DFT results

Q: What does LDA give for TaWAl6 in P4/mmm?
A: The E_form is -0.23 eV/atom.

Q: What does rev-vdW-DF2 give for Mn₂P₂S₃Se₃ in R3?
A: The V/N is 21.4 Å³/atom.